We ran r2SCAN on a Ga atom (bonded to 5 O; 3.73 Å from the defect) at an O vacancy (charge +2; the missing O was bonded to 2 In and 1 Ga; nearest metals In at 1.6 Å, Ga at 2.6 Å, In at 2.6 Å, Ga at 3.1 Å and Ga at 3.6 Å) in amorphous In-Ga oxide (In:Ga = 1:2) (remark: not checked against measurements; a learned potential made the glass; includes a lasting rearrangement of the glass; without the cell's charged background, about 0.2 eV higher per unit of positive charge; with the core hole its sign may differ) and found that its initial-state chemical shift of the Ga 1s binding energy from its mean in the defect-free film is -0.67 eV and its initial-state chemical shift of the Ga 1s XPS binding energy from the same atom's defect-free value is -0.07 eV.
We ran HSE06 on r2SCAN geometries on a-SiOₓ with x = 1.5 and one extra Mo atom (charge 0, mean over cells) (remark: not checked against measurements; the glass is a bond-switching model; an electronic state is unsure) and found that its Em for migration 10 Å away from the lowest-energy site is 3.70 eV.
When the band of the antisymmetric C-H stretch of CH3 bonded to Si (6 modes per cell) at the reacting site after the step N-H* + SiMe3(NMe2) → N-SiMe3* + HNMe2 on monoclinic HfO2(001) surface after amination, with 3.8 bridging NH2 per nm² and 3.8 bridging OH per nm² (1.1 nm² cell) is calculated with rev-vdW-DF2 (remark: such values missed their lab check in r2SCAN+rVV10; the product may have lower forms), the mean harmonic wavenumber weighted by IR intensity is 3002 cm-1.
We ran LC-ωPBE-D3(BJ)/SMD//B3LYP-D4 with no outer waters and a literature proton hydration energy on the protolytic equilibrium [As(C6H4O2)(OH)] ⇌ [AsO(C6H4O2)]⁻ + H⁺ in aqueous medium (ligand, in any protonation state: catecholate) (remark: the same calculation in ωB97M-V/SMD missed its lab check; the method's mean absolute error on like measurements is 4.1 log units) and found that its −log Ka at 25 °C is 12.7.
We ran HSE06 on an Os-for-Zr substitution in monoclinic zirconium dioxide (P2_1/c) (charge 0, spin 1, about C1 symmetry, nucleus: Zr with 7 O at 2.04 to 2.31 Å, 3.41 Å from the atom with the most spin) (remark: hardly checked against measurements for such a metal; the isotropic part lacks core polarization) and found that its b(⁹¹Zr) (axial hf coupling, A∥ = a + 2b) is -0.57 MHz.
We ran PBEsol on B diffusion along the Σ11 (113)[1-10] symmetric tilt grain boundary in bcc Mo (remark: the same calculation in r2SCAN missed its lab check) and found that its Q = E_f + Em along [1-10] (E_f = 0 if no defect must form) is 2.06 eV, its Q = E_f + Em along [33-2] (E_f = 0 if no defect must form) is 3.91 eV, its change in diffusion activation energy from bulk to boundary (direction of lowest activation energy) is 0.82 eV and its Qgb − Qv + E_seg (minimum over directions, E_seg < 0 for segregation) is -2.91 eV.
We ran DD-r2SCAN on a C-for-La substitution in A-lanthana (net spin 2 μB at charge -3 and 1 μB at charge -4) (remark: the same atoms are lower as another defect; such barriers missed their lab check, and real ones can be far lower) and found that its non-radiative electron-capture barrier by Marcus theory, starting from charge state -3 is 0.00 eV.
When a C atom (in C2H5O; bonded to 2 H, O and C) of reacted EtOH (split into C2H5O (on C) and H (on C)) on bare diamond(100), with symmetric dimers (2×1) (coverage 0.99 per nm²) is calculated with r2SCAN ΔSCF on r2SCAN+rVV10 geometries (remark: other products may be lower), the C 1s core-level binding energy (CLBE, from the surface's pre-adsorption vacuum level, aligned to one measured peak) is 291.64 eV, the C 1s binding energy shift relative to the substrate peak is 0.69 eV, the initial-state component of the C 1s binding energy shift with respect to the substrate line is -0.36 eV and the final-state component of the C 1s CLS (referenced to the substrate line) is 1.05 eV.
When a Ti–Li defect pair (Ti_Al–Li_Al) in wurtzite aluminum nitride (P6_3mc) (charge +1, spin 1, about C1 symmetry, nucleus: Ti with 4 N at 1.84 to 1.94 Å, part of the defect, 5.0 Å from the atom with the most spin) is calculated with DD-PBE0 on HSE06 geometries (remark: the ground state is unsure), the net unpaired spin inside the atomic Voronoi polyhedron is 0.001 electrons.
When interstitial H next to interstitial H in beta-Si3N4 (P63/m) (net spin 1 μB at charge -1 and 0 μB at charge -2, in a metastable form at charge -2) is calculated with HSE06 (remark: one charge is never the lowest (negative U); the pair isn't bound at some charges; from an extrapolated curve; such values missed their lab check), the Franck–Condon energy EFC in final charge state -2, from the ground-state geometry of initial charge state -1 is 1.59 eV and the Huang-Rhys parameter for charge state -2, from the relaxed geometry of charge state -1 is 28.
When OC(O)CHC(O)O* → OC(O)CHCO* + O* on Pt(111) is calculated with r2SCAN+rVV10//rev-vdW-DF2 (remark: the same calculation in rev-vdW-DF2 missed its lab check), the barrier height from the adsorbed reactant to the transition state is 1.16 eV.
We ran r2SCAN on Ni on Y's site in rhombohedral YOF (R-3m) and found that its unpaired-electron count n_unp at a net charge of +2 is 1, its unpaired-electron count n_unp at a net charge of 0 is 3, its unpaired-electron count n_unp at a net charge of -1 is 2, its unpaired-electron count n_unp at a net charge of -2 is 1, its unpaired-electron count n_unp at a net charge of -3 is 0.0 and its local magnetic moment on the Ni atom in charge state +2, within its PAW sphere is 0.89 μ_B.
We ran r2SCAN on a N–Ga defect pair (N_O–Ga_Mg) in B1 magnesium oxide (in its lowest form at each charge) (remark: the pair may not be bound; one charge would lose its carrier to a band; not checked against measurements) and found that its charge-state transition level (+2/+1) referenced to the VBM is -0.23 eV, its dε(+2/+1)/dP, referenced to the VBM is -18 meV/GPa and its pressure derivative of the (+2/+1) level depth below the conduction-band minimum is 79 meV/GPa.
When the rupture of the Si–N linkage upon HF2⁻ attack on Si(OH)3–NHSiH3 (a molecular model of silicon nitride) in aqueous media (6 further explicit waters, etchant at 1 mol/L, an alternative to the lowest path found, associative path) is calculated with PBE0-D3(BJ)/SMD//B3LYP-D4 (remark: this method missed its lab check; ωB97M-V's Si-N barriers are far below those from measured etch rates), the activation free energy at 25 °C (largest rise from the reactants or any earlier minimum) is 56.3 kJ/mol.
We ran r2SCAN on crystalline BP (F-43m) containing 3.12 Ge_P impurities per hundred P sites (1.3×10²¹ cm⁻³) (periodic array of neutral dopants, at the undoped r2SCAN lattice) (remark: the same calculation in HSE06 missed its lab check) and found that its relative SOC shift of the hole optical mass in the pristine crystal under equivalent rigid-band hole doping is 1 %.
When the reaction Ir(MeCp)(chd)* → Ir(chd)* + (MeCp)* on Ir(211) precovered with 7.7 NH per nm² (1.82 nm² cell, chd: 1,3-cyclohexadiene) is calculated with harmonic transition-state theory on RPBE//rev-vdW-DF2 (remark: the barrier may be far too high, as the path may not begin at the reactant's lowest pose; may be too fast, as any rise to the separated fragments isn't counted), the log₁₀ of the reaction probability per gas-surface collision at 300 °C, without blocking by the layer is -29.3.